a parallel bilayer of CdI2-type ZnCl2 on HfS2 in AbC AbC stacking, sites lettered from the bottom, anions in capitals, strained to a common lattice by r²SCAN+rVV10 (remark: not checked against measurements) -> spacing of the atomic planes bounding the van der Waals gap 3.064 angstrom, out-of-plane potential difference (top minus bottom, in vacuum) 75.2 mV, interlayer shear mode of rigid layers 17.2 1/cm, wavenumber of the rigid-layer breathing mode 34.3 1/cm, interlayer electron transfer (bottom to top) -1.92 ×10¹² cm⁻²
α-cristobalite SiO2(101) with 4.9 single silanols per nm², band of the bend of OH bonded to Hf and Si (mixed with the Si-O stretch of OH bonded to Si; bend of OH bonded to Si; the higher in wavenumber of 2 such; 2 modes per cell) at the reacting site before the step Hf-O-H* + ZnEt2 → Hf-O-ZnEt* + C2H6 (earlier: HfCl4 binds at O-H and loses Cl as HCl, then H2O replaces the grafted group's Cl with OH, releasing HCl (three times)), 1.6 nm² cell by r²SCAN+rVV10 (remark: not checked against measurements) -> per-cell infrared absorption intensity for light polarized normal to the surface 18 km/mol
single O₂ molecule in an interstitial position in amorphous 1:1 Ga-Zn oxide, averaged over sites neighbouring voids by HSE06 hybrid DFT (remark: a learned potential made the glass; not checked against measurements, and a related check on crystals missed) -> E_CBM - E(-2/0) 0.95 eV, E_CBM - E(-1/0) 0.98 eV, E_CBM - E(-2/-1) 0.92 eV
Au (Fm-3m), Mg on Au's site at the coherent twin boundary on (111) by r²SCAN (VASP) (remark: not checked against measurements) -> E_seg at the site nearest the fault plane, negative for binding -0.003 eV, segregation energy at the lowest-energy site near the fault (negative = bound) -0.007 eV
NiSi₂, loosely packed step along the [112̄] direction on the (111) facet, structure fluorite, unreconstructed, step height 1 layer by LDA on rescaled PBEsol geometries (remark: not checked against measurements; not resolved from the numerical error) -> step interaction parameter A (E_int/L = A/w² for step length L and terrace width w) -20 meV Å
monoclinic HfO₂, (Mg_{Hf}–Ti_{Hf}) defect complex, charge -1, spin 1/2, about C1 symmetry, nucleus: Mg with 6 O at 2.09 to 2.28 Å, part of the defect, 2.16 Å from the atom with the most spin by PBEsol on HSE06 geometries (remark: this charge is never the stable one) -> ²⁵Mg quadrupolar coupling constant CQ -5.23 MHz, site spin magnetisation (Voronoi-cell integration) -0.003 electrons
the gas-phase protolysis WO(NH2)3F + NH3 → WO(NH2)4 + HF by r²SCAN-D4//ωB97X-D3(BJ) (remark: the same calculation in ωB97M-V missed its lab check on transition metals' reaction enthalpies) -> enthalpy of reaction at 298 K 119.5 kJ/mol
acid–base equilibrium [Sc(H₂PO₄)(H₂O)₅]²⁺ ⇌ H⁺ + [Sc(HPO₄)(H₂O)₅]⁺ in aqueous medium, ligand, in any protonation state: phosphate by DLPNO-CCSD(T)/CBS//B3LYP-D4 plus ωB97M-V/SMD solvation with no outer waters and a literature proton hydration energy (remark: the same calculation in ωB97M-V/SMD missed its lab check; the method's mean absolute error on like measurements is 4.4 log units) -> acid dissociation constant (pKa) at 25 °C 0.9
excess fluorine atom in a-Ir₄₅Ta₅₅, strongest binding site in one cell, Ta neighbor distances 2.12/2.13/2.15/2.67 Å by r2SCAN meta-GGA (remark: a learned potential made the glass) -> frequency of the lowest of three localized F vibrations with the host held fixed 321 1/cm, second-highest of the three vibrational frequencies of F in the frozen host 345 1/cm, F vibrational frequency (frozen host, highest of three modes) 436 1/cm
non-crystalline Ga₂O₃, O atom (bonded to 3 Ga; 3.43 Å from the defect) (the lower in coupling of 2 such) at interstitial H (charge -1; as H on metal; nearest metals Ga at 1.7 Å, Ga at 1.8 Å, Ga at 2.6 Å, Ga at 2.9 Å and Ga at 3.2 Å) by LAK on r²SCAN geometries (remark: such values missed their lab check; a learned potential made the glass; usually not the lowest form at this charge) -> ¹⁷O C_Q 3.79 MHz
Al-substituted BaZrO₃ perovskite (2 Al replacing Zr, 1 O vacancy, 8-f.u. cell), lowest-energy ordering among those sampled, stress-free, SG Amm2, pseudocubic lattice parameters ordered a ≤ b ≤ c by DFT-LDA (remark: not checked against measurements; includes local shifts around the defects) -> mean polar off-centring of zirconium along the a axis 0.003 angstrom, mean polar off-centring of zirconium along the b axis 0.003 angstrom, average c-axis polar displacement of zirconium atoms 0.000 angstrom, ionic polarization calculated from formal charges 0.3 μC/cm2
monoclinic P21/c HfO₂ with 12.5% cation-site Y doping and 3.12% of O sites vacant for charge compensation, +2% biaxial strain relative to the polar phase's (111) plane, lowest-energy orientation for this phase, one Hf₂₈Y₄O₆₂ SQS cell by DFT-LDA (remark: not checked against measurements) -> energy relative to the polar o-phase (Pca2_1) film 13.0 meV per formula unit
glassy Hf₂Si₂O₅N₂, reaction Hf-N + H2 → Hf-H + H-N of one molecule with one Hf-N bond, at one 2.05 Å bond picked for a low product, with the attacked Hf bonded to 3 N and 3 O, and the leaving N to 1 Si and 2 Hf at angles of 116° and 130° to the bond, in the product by r²SCAN+rVV10 (remark: a learned potential made the glass; other bonds change too; the attacked bond doesn't fully break) -> distance of the departing nitrogen atom from the attacked hafnium atom 2.24 angstrom, distance between the attacked Hf and the attacking H of the molecule 2.14 angstrom, H(attacking)–H(transferred) distance 2.19 angstrom, d(N_leaving–H_transferred) 1.04 angstrom
hexagonal La₂O₃ (P3̄m1), point defect N_{O}, total magnetic moment 0 μB for q = +7 and 1 μB for q = +6, metastable configuration at q = +7 by HSE06 hybrid DFT (remark: it has rearranged away from the named sites; a lower electronic state was found; one charge is never the lowest (negative U); an unsure charge correction; one charge would lose its carrier to a band; other motions may carry the capture; the carrier changes its orbital on the way; such barriers missed their lab check, and real ones can be far lower) -> activation barrier for capture of an electron at charge +7, Marcus model 2.40 eV
TaN (P6̄m2), P bound to the N vacancy by r2SCAN meta-GGA (remark: not checked against measurements; the small cell strains the interstitial, raising its energy) -> log10 of the vacancy concentration per host atom required to trap 50% of the P at 100 °C -122.4, log10 of the vacancy concentration per host atom required to trap 50% of the P at 400 °C -67.6, log10 of the vacancy concentration per host atom required to trap 50% of the P at 800 °C -42.2
otherwise clean Si(001)-(2×1) with rebonded SB step edges, reaction GeH3* → GeH2* + H* (decomposition of an adsorbed fragment; the group's H moves to a surface Si atom that is two bonds from its site, and its Ge atom bonds to a surface Si atom that is bonded to its site) at two neighbouring rebonded atoms at a step's foot (Si-GeH3 and Si-H), 4.73 nm² supercell by r²SCAN+rVV10 (remark: not checked against measurements; a bare dimer is flat rather than buckled in some state; a structure isn't fully relaxed; its electronic state is in doubt; the steps were kept buckled, though a level form with spins is lower in some methods) -> reaction energy for forming the product at the most favourable site found -1.03 eV